First-principles data

K3Li4Ba4Zn4InF24 (P-43m) was studied in DFT-r2SCAN, where its net magnetic moment μ equals 0.00 Bohr magnetons per atom.

Ba2Ni2GeP (C2/m) was studied in DFT-r2SCAN (remark: the magnetic order is undecided), where its net magnetic moment μ equals 0.00 Bohr magnetons per atom.

Th2B2O7 (P-1) was studied in DFT-HSE06, where its net magnetic moment μ equals 0.00 Bohr magnetons per atom.

Within r2SCAN+rVV10, Ac2Th2O7 (Fd-3m) is found to have a calculated band gap of 2.87 eV.

Within DFT-r2SCAN, Hf4Zr2Sn3N4 (P-6m2) is found to have a bulk modulus K of 153 GPa.

Within DFT-r2SCAN, La2Te3O12 (C2/c) is found to have a heat of formation of -1.87 eV/atom.

Within DFT-r2SCAN, ScC8 (P6/mmm) is found to have an average volume per atom of 9.4 Å3/atom.

a (111)-oriented Sr2YGa2S6F surface (P-421m) was studied in r2SCAN+rVV10 (remark: perhaps lowered by a distortion), where its surface energy equals 0.56 J/m2.

Within DFT-r2SCAN, OsAs2Se (P21/c) is found to have a net magnetic moment μ of 0.00 Bohr magnetons per atom.

Within HSE06 with spin-orbit coupling where it matters, averaged at 300 K, over all directions, Hg3BeSe4 (I-42m) is found to have a ⟨m_h*⟩ (HSE06) of 0.60 m₀.

Within DFT-r2SCAN, a (11-20)-oriented CdAl4As4S surface (R3m) is found to have an E_vac − E_VBM of 5.68 eV.

The (103) surface of ZrWMo (Imma) was studied in DFT-PBEsol, where its vacuum work function equals 4.04 eV.

Within DFT-r2SCAN, a (0001)-oriented Pt3Au3Zn2Al4 surface (P-3m1) is found to have a surface energy of 1.09 J/m2.

Within DFT-r2SCAN, Nb3SeS4 (R3m) (remark: the magnetic order is undecided) is found to have a net magnetic moment μ of 0.09 Bohr magnetons per atom.

Within r2SCAN+rVV10, a (110)-oriented ZrSe surface (I41md) is found to have a surface energy of 1.65 J/m2.

Ag3TaTe2Se2 (Cmm2) was studied in DFT-r2SCAN, where its heat of formation equals -0.39 eV/atom.

Within DFT-r2SCAN, a (011)-oriented Be8Ge8BiP15 surface (P1) is found to have a surface energy of 1.07 J/m2.

a (0001)-oriented W3ReN8 surface (P-6m2) was studied in DFT-r2SCAN, where its vacuum work function equals 7.10 eV.

HgZn3S4 (Pmn21) was studied in DFT-HSE06, where its calculated minimum direct band gap equals 2.46 eV.

Within r2SCAN+rVV10, HgBe2Se3 (C2221) is found to have a volumetric mass density of 6.16 g/cm³, an E_compound − E_competing phases of 62 meV per atom and a cohesive energy E_c of 3.41 eV/atom.

a (331)-oriented Pt2HfIn surface (Fm-3m) was studied in DFT-PBEsol, where its vacuum work function equals 4.45 eV.

Within DFT-r2SCAN, SrLaO2(O2) (Cm) (remark: the magnetic order is undecided) is found to have a maximum on-site magnetic moment of 0.31 Bohr magnetons, a saturation magnetisation μ_0M_s of 0.12 T and a FM stabilisation energy against the most favourable competing order of 0.0 meV per magnetic atom.

NbCrSi (P-62m) was studied in DFT-r2SCAN, where its bulk modulus K equals 173 GPa.

a (100)-oriented Nb5Co surface (Cmmm) (no spin) was studied in DFT-r2SCAN, where its vacuum work function equals 4.45 eV.

Within DFT-r2SCAN, LiB4 (P2/m) is found to have a net magnetic moment μ of 0.00 Bohr magnetons per atom.

a (0001)-oriented Mo2Sb2O11 surface (R32) was studied in r2SCAN+rVV10, where its E_vac − E_VBM equals 9.11 eV.

KLuCu3Ni3(P2O7)4 (P2) was studied in r2SCAN+U, where its net magnetic moment μ equals 0.00 Bohr magnetons per atom.

O-site N (N_O) in Zr3TiSn4O12 (P1) was studied in r2SCAN+rVV10, against HSE06's band edges, where its dopant acceptor ionisation energy from the valence-band edge equals 0.53 eV and its ionization energy of the deepest defect level, measured from the nearer band edge equals 0.53 eV.

Within G0W0 with spin-orbit coupling, Mg3HgSe3S (R3m) is found to have a calculated band gap of 2.93 eV.

Within r2SCAN+U, KCa6V4O17 (C2/m) is found to have a shear elastic modulus of 24 GPa and a Young's modulus of elasticity of 64 GPa.

Within DFT-r2SCAN, GeIr2O6 (P42/mnm) is found to have a maximum on-site magnetic moment of 0.19 Bohr magnetons, a saturation magnetisation μ_0M_s of 0.00 T and a FM stabilisation energy against the most favourable competing order of -9 meV per magnetic atom.

a (001)-oriented HgCdZn(SH)S2Cl surface (Pm) was studied in r2SCAN+rVV10 (remark: from the mean of two unlike faces), where its semi-local DFT electron affinity (EA) equals 4.58 eV and its depth of the valence band maximum below the vacuum level in semilocal DFT equals 6.40 eV.